Calculated properties

Task: estimate the ωB97M-V//ωB97X-D3(BJ) result for the gas-phase dissociative ionization e⁻ + TaCl5 → TaCl4 + Cl⁺ + 2 e⁻ (remark: not checked against measurements).
Answer: 0 K thermochemical threshold energy 16.50 eV

Task: estimate the B2GP-PLYP-D3(BJ)//ωB97X-D3(BJ) result for the BH(CF3) + H⁻ channel of DEA to gaseous BH2(CF3) (remark: not checked against measurements).
Answer: 0 K thermochemical threshold energy 3.98 eV

Task: estimate the ωB97M-V//ωB97X-D3(BJ) result for the gas-phase dissociative electron attachment e⁻ + FeOF → FeO⁻ + F (remark: not checked against measurements; unsure, as CCSD(T) disagrees; a ground state's spin is unsure; spin-contaminated).
Answer: 0 K thermochemical threshold energy 3.33 eV

Q: What does B2GP-PLYP-D3(BJ)//ωB97X-D3(BJ) give for the dissociative (e, 2e) ionisation of an isolated Li(allyl) molecule into allyl⁺ and atomic lithium (remark: not checked against measurements)?
A: The 0 K thermochemical threshold energy is 10.09 eV.

Task: estimate the B2GP-PLYP-D3(BJ)//ωB97X-D3(BJ) result for the dissociative (e,2e) reaction of gas-phase CHClBr2 leading to neutral CHClBr and the Br⁺ ion (remark: this method's mean absolute error is over its lab check's limit).
Answer: 0 K thermochemical threshold energy 14.14 eV

Q: What does B2GP-PLYP-D3(BJ)//ωB97X-D3(BJ) give for the gas-phase ion-pair formation e⁻ + SiF2(NMe2) → SiF(NMe2)⁺ + F⁻ + e⁻ (remark: not checked against measurements)?
A: The 0 K thermochemical threshold energy is 9.89 eV.

Q: What does B2GP-PLYP-D3(BJ)//ωB97X-D3(BJ) give for the gas-phase dissociative ionization e⁻ + dmbd → CH3C(CH2)CCH2⁺ + CH3 + 2 e⁻ (parent molecule: 2,3-dimethyl-1,3-butadiene) (remark: this method's mean absolute error is over its lab check's limit)?
A: The 0 K thermochemical threshold energy is 10.99 eV.

Task: estimate the B2GP-PLYP-D3(BJ)//ωB97X-D3(BJ) result for the gas-phase dissociative electron attachment e⁻ + CuCl(NH3) → CuCl⁻ + NH3 (remark: not checked against measurements).
Answer: 0 K thermochemical threshold energy 0.53 eV

Task: estimate the B2GP-PLYP-D3(BJ)//ωB97X-D3(BJ) result for the gas-phase dissociative ionization e⁻ + Si(OMe)3 → Si(OMe)2 + OCH3⁺ (rearranged) + 2 e⁻ (remark: not checked against measurements).
Answer: 0 K thermochemical threshold energy 10.02 eV

Task: estimate the ωB97M-V//ωB97X-D3(BJ) result for the CF3CH + H⁻ channel of DEA to gaseous CF3CH2 (parent molecule: 2,2,2-trifluoroethyl radical) (remark: not checked against measurements).
Answer: 0 K thermochemical threshold energy 4.04 eV

Q: What does ωB97M-V//ωB97X-D3(BJ) give for the gas-phase electron-impact dissociative ionization SO2(OH) + e⁻ → OH⁺ + SO2 + 2e⁻ (remark: not checked against measurements)?
A: The 0 K thermochemical threshold energy is 14.09 eV.

Q: What does B2GP-PLYP-D3(BJ)//ωB97X-D3(BJ) give for Cl⁻ loss from gaseous MoO2Cl2(py) upon electron attachment to leave MoO2Cl(py) (py: pyridine) (remark: not checked against measurements)?
A: The 0 K thermochemical threshold energy is 0.02 eV.